Simulation summary

1. amorphous In-Ga-Zn oxide (In:Ga:Zn = 1:3:2), O atom (bonded to 2 In and 2 Ga; 2.93 Å from the defect) at interstitial H (charge +1; as a hydroxyl; nearest metals Ga at 2.5 Å, Ga at 2.5 Å, Ga at 3.3 Å, Zn at 3.4 Å and Ga at 3.5 Å): HSE06 on r2SCAN geometries (remark: such values missed their lab check; a learned potential made the glass) C_Q(¹⁷O) 1.03 MHz
2. a-InGaO (In:Ga = 1:5), O atom (bonded to 3 Ga at 1.80 to 1.89 Å), defect-free, quenched sample 8: r²SCAN (remark: such values missed their lab check; a learned potential made the glass) C_Q(¹⁷O) 4.65 MHz, quadrupolar asymmetry parameter η_Q 0.46
3. amorphous 2:1:2 indium-gallium-zinc oxide, O atom (bonded to 4 Zn; to 3 Zn without the defect; 3.98 Å from the defect) at interstitial H (charge -1; as a hydroxyl; nearest metals Zn at 2.6 Å, In at 2.6 Å, In at 2.9 Å, In at 2.9 Å and In at 3.0 Å): r²SCAN (remark: such values missed their lab check; a learned potential made the glass; it may ionize in a larger cell; metals trap two of the electrons, and in HSE06 such forms are almost never as stable as charge +1) C_Q(¹⁷O) 3.44 MHz, quadrupolar asymmetry parameter η_Q 0.81
4. a-InGaO (In:Ga = 3:1), O atom (bonded to 3 In at 2.04 to 2.09 Å), defect-free, quenched sample 8: r²SCAN (remark: such values missed their lab check; a learned potential made the glass) C_Q(¹⁷O) 5.19 MHz, quadrupolar asymmetry parameter η_Q 0.45
5. a-InZnO (In:Zn = 1:5), O atom (bonded to 1 In and 2 Zn; to 1 In and 3 Zn without the defect; 3.37 Å from the defect) at an O vacancy (charge +2; the missing O was bonded to 3 In and 1 Zn; nearest metals In at 2.3 Å, In at 2.4 Å, In at 2.7 Å, Zn at 2.8 Å and Zn at 3.2 Å): LAK on r2SCAN geometries (remark: such values missed their lab check; a learned potential made the glass) C_Q(¹⁷O) 2.77 MHz
6. amorphous 2:3:1 indium-gallium-zinc oxide, O atom (neighbours Ga at 1.86 Å (which has 4 O), Ga at 2.09 Å (6 O), In at 2.22 Å (5 O), In at 2.33 Å (5 O); 3.44 Å from the defect) at an O vacancy holding one H (charge -1; as H on metal; the missing O was bonded to 2 In and 2 Ga; nearest metals Ga at 1.8 Å, In at 2.4 Å, Ga at 2.5 Å, In at 3.1 Å and In at 3.3 Å): LAK on r2SCAN geometries (remark: such values missed their lab check; a learned potential made the glass; it may ionize in a larger cell; metals trap two of the electrons, and in HSE06 such forms are almost never as stable as charge +1) C_Q(¹⁷O) -2.74 MHz, quadrupolar asymmetry parameter η_Q 0.79
7. Ga2O3 (amorphous), O atom (bonded to 3 Ga; 2.88 Å from the defect) at interstitial H (charge -1; as a hydroxyl; nearest metals Ga at 2.5 Å, Ga at 2.6 Å, Ga at 2.9 Å, Ga at 3.2 Å and Ga at 3.2 Å): HSE06 on r2SCAN geometries (remark: such values missed their lab check; a learned potential made the glass; it may ionize in a larger cell; metals trap two of the electrons) C_Q(¹⁷O) 5.09 MHz
8. a-GaZnO (Ga:Zn = 5:1), O atom (bonded to 2 Ga; 2.61 Å from the defect) at interstitial H (charge -1; as H on metal; nearest metals Ga at 1.6 Å, Ga at 1.7 Å, Ga at 2.8 Å, Ga at 3.0 Å and Ga at 3.1 Å): LAK on r2SCAN geometries (remark: such values missed their lab check; a learned potential made the glass; usually not the lowest form at this charge) C_Q(¹⁷O) 4.55 MHz
9. a-GaZnO (Ga:Zn = 1:5), O atom (bonded to 1 Ga and 3 Zn at 1.94 to 2.14 Å), defect-free, quenched sample 6: r²SCAN (remark: such values missed their lab check; a learned potential made the glass) C_Q(¹⁷O) 2.18 MHz, quadrupolar asymmetry parameter η_Q 0.75
10. amorphous In-Ga-Zn oxide (In:Ga:Zn = 1:3:6), O atom (bonded to 1 Ga and 3 Zn; 3.09 Å from the defect) at interstitial H (charge +1; as a hydroxyl; nearest metals Ga at 2.4 Å, Zn at 2.6 Å, Zn at 2.6 Å, Ga at 2.8 Å and Zn at 3.1 Å): r²SCAN (remark: such values missed their lab check; a learned potential made the glass) C_Q(¹⁷O) -3.40 MHz, quadrupolar asymmetry parameter η_Q 0.36
11. a-InZnO (In:Zn = 1:1), O atom (bonded to 3 In and 1 Zn; 3.03 Å from the defect) at an O vacancy (charge +2; the missing O was bonded to 2 In and 2 Zn; nearest metals Zn at 2.1 Å, In at 2.3 Å, Zn at 2.5 Å, In at 3.0 Å and In at 3.6 Å): r²SCAN (remark: such values missed their lab check; a learned potential made the glass; includes a lasting rearrangement of the glass) C_Q(¹⁷O) 2.04 MHz, quadrupolar asymmetry parameter η_Q 0.47
12. amorphous In-Ga-Zn oxide (In:Ga:Zn = 1:2:1), O atom (neighbours Ga at 1.86 Å (which has 4 O), Ga at 1.88 Å (4 O), Zn at 1.90 Å (3 O); 2.85 Å from the defect) at an O vacancy (charge +2; the missing O was bonded to 1 In, 1 Ga and 2 Zn; nearest metals Ga at 2.5 Å, In at 2.6 Å, Zn at 2.6 Å, Zn at 3.4 Å and Ga at 3.5 Å): HSE06 on r2SCAN geometries (remark: such values missed their lab check; a learned potential made the glass) C_Q(¹⁷O) 6.80 MHz, quadrupolar asymmetry parameter η_Q 0.27
13. a-InZnO (In:Zn = 2:1), O atom (bonded to 3 In and 1 Zn; 3.65 Å from the defect) (the lower in coupling of 2 such) at interstitial H (charge -1; as a hydroxyl; nearest metals Zn at 2.5 Å, In at 2.5 Å, Zn at 2.5 Å, In at 2.9 Å and Zn at 3.1 Å): r²SCAN (remark: such values missed their lab check; a learned potential made the glass; it may ionize in a larger cell; metals trap two of the electrons, and in HSE06 such forms are almost never as stable as charge +1) C_Q(¹⁷O) -2.52 MHz, quadrupolar asymmetry parameter η_Q 0.48
14. amorphous In-Ga-Zn oxide (In:Ga:Zn = 1:4:1), O atom (bonded to 2 In and 2 Ga at 1.94 to 2.31 Å), defect-free, quenched sample 7: HSE06 on r2SCAN geometries (remark: such values missed their lab check; a learned potential made the glass) C_Q(¹⁷O) 1.44 MHz
15. amorphous In-Ga oxide (In:Ga = 2:1), O atom (bonded to 3 In and 1 Ga; 3.31 Å from the defect) at interstitial H (charge -1; as H on metal; nearest metals Ga at 1.7 Å, In at 1.9 Å, In at 2.9 Å, In at 3.2 Å and Ga at 3.6 Å): LAK on r2SCAN geometries (remark: such values missed their lab check; a learned potential made the glass; usually not the lowest form at this charge; the sign means little, as η is near 1) C_Q(¹⁷O) -1.83 MHz
16. a-InGaO (In:Ga = 1:2), O atom (bonded to 3 Ga; 2.89 Å from the defect) at an O vacancy holding one H (charge -1; as H on metal; the missing O was bonded to 3 Ga; nearest metals Ga at 1.9 Å, Ga at 2.1 Å, Ga at 2.4 Å, Ga at 2.7 Å and Ga at 3.4 Å): r²SCAN (remark: such values missed their lab check; a learned potential made the glass; it may ionize in a larger cell; metals trap two of the electrons, and in HSE06 such forms are almost never as stable as charge +1) C_Q(¹⁷O) 5.56 MHz, quadrupolar asymmetry parameter η_Q 0.30
17. amorphous 3:2:1 indium-gallium-zinc oxide, O atom (bonded to 3 In and 1 Zn; 2.98 Å from the defect) at an O vacancy (charge +2; the missing O was bonded to 2 In, 1 Ga and 1 Zn; nearest metals In at 2.4 Å, In at 2.5 Å, Ga at 2.6 Å, Zn at 2.9 Å and Zn at 3.0 Å): LAK on r2SCAN geometries (remark: such values missed their lab check; a learned potential made the glass) C_Q(¹⁷O) -3.28 MHz
18. amorphous In-Ga oxide (In:Ga = 1:1), O atom (bonded to 1 In and 2 Ga; 2.71 Å from the defect) at an O vacancy with one H 4.3 Å away (charge -1; as H on metal; the missing O was bonded to 1 In and 2 Ga; the metals nearest to the vacant site are Ga at 1.6 Å, Ga at 1.7 Å, In at 1.8 Å, Ga at 2.7 Å and Ga at 4.2 Å): HSE06 on r2SCAN geometries (remark: such values missed their lab check; a learned potential made the glass; metals trap two of the electrons, and in HSE06 such forms are almost never as stable as charge +1) C_Q(¹⁷O) 6.35 MHz
19. amorphous 5:1:6 indium-gallium-zinc oxide, O atom (bonded to 3 In and 1 Zn at 2.03 to 2.21 Å), defect-free, quenched sample 5: HSE06 on r2SCAN geometries (remark: such values missed their lab check; a learned potential made the glass) C_Q(¹⁷O) -2.42 MHz
20. amorphous 3:1:2 indium-gallium-zinc oxide, O atom (bonded to 3 In and 1 Zn; 3.00 Å from the defect) at interstitial H (charge +1; as a hydroxyl; nearest metals In at 2.5 Å, Ga at 2.5 Å, In at 2.6 Å, In at 2.7 Å and Zn at 2.8 Å): r²SCAN (remark: such values missed their lab check; a learned potential made the glass) C_Q(¹⁷O) -2.43 MHz, quadrupolar asymmetry parameter η_Q 0.07
21. a-GaZnO (Ga:Zn = 1:2), O atom (bonded to 1 Ga and 2 Zn at 1.83 to 1.96 Å) (the higher in coupling of 2 such), defect-free, quenched sample 7: r²SCAN (remark: such values missed their lab check; a learned potential made the glass) C_Q(¹⁷O) 4.76 MHz, quadrupolar asymmetry parameter η_Q 0.38
22. amorphous 1:1:4 indium-gallium-zinc oxide, O atom (bonded to 2 In and 2 Zn; 3.09 Å from the defect) at interstitial H (charge -1; as H on metal; nearest metals Zn at 1.6 Å, Zn at 1.7 Å, In at 2.9 Å, In at 2.9 Å and Zn at 3.0 Å): HSE06 on r2SCAN geometries (remark: such values missed their lab check; a learned potential made the glass; usually not the lowest form at this charge) C_Q(¹⁷O) -2.47 MHz
23. amorphous 2:1:3 indium-gallium-zinc oxide, O atom (bonded to 1 Ga and 3 Zn; 2.85 Å from the defect) at interstitial H (charge +1; as a hydroxyl; nearest metals Zn at 2.3 Å, Ga at 2.5 Å, Ga at 2.6 Å, In at 2.6 Å and In at 2.9 Å): HSE06 on r2SCAN geometries (remark: such values missed their lab check; a learned potential made the glass) C_Q(¹⁷O) -2.94 MHz
24. In2O3 (amorphous), O atom (bonded to 4 In; 2.91 Å from the defect) at interstitial H (charge -1; as H on metal; nearest metals In at 1.9 Å, In at 2.7 Å, In at 2.9 Å, In at 3.1 Å and In at 3.2 Å): HSE06 on r2SCAN geometries (remark: such values missed their lab check; a learned potential made the glass; usually not the lowest form at this charge) C_Q(¹⁷O) 2.44 MHz